DFT results

Compound & Symmetry & Method & Result \\
\hline
RuIrF₆ & P312, trigonal & r²SCAN & Ru–F nearest-neighbor distance 2.00 Å; Ir–F nearest-neighbor distance 2.01 Å \\
witherite (BaCO3) & Pnma & r²SCAN & C–O nearest-neighbor distance 1.29 Å; Ba–O nearest-neighbor distance 2.74 Å \\
RbMn(SeO₄)₂ & P1̄, triclinic & r²SCAN & Se–O nearest-neighbor distance 1.61 Å; Mn–O nearest-neighbor distance 1.91 Å; Rb–O nearest-neighbor distance 2.94 Å \\
SrRuRhSb₂ & I4̄m2, tetragonal & r²SCAN & Rh–Sb nearest-neighbor distance 2.59 Å; Ru–Sb nearest-neighbor distance 2.59 Å; Sr–Sb nearest-neighbor distance 3.48 Å \\
Ir₆Sn₂B & Fm3̄m, cubic & r²SCAN & Ir–B nearest-neighbor distance 2.07 Å; Ir–Sn nearest-neighbor distance 2.86 Å \\
HoCu₄Al₈ & I4/mmm, tetragonal & r²SCAN & Cu–Al nearest-neighbor distance 2.54 Å; smallest aluminum–aluminum separation d_min 2.65 Å; Ho–Al nearest-neighbor distance 3.04 Å \\
AgSc5Se8 & F-43m & r2SCAN+rVV10 & Sc–Se nearest-neighbor distance 2.57 Å; Ag–Se nearest-neighbor distance 2.59 Å \\
RbAgAu2S2 & C2/m & r2SCAN+rVV10 & Au–S nearest-neighbor distance 2.33 Å; Ag–S nearest-neighbor distance 2.42 Å; Rb–S nearest-neighbor distance 3.41 Å \\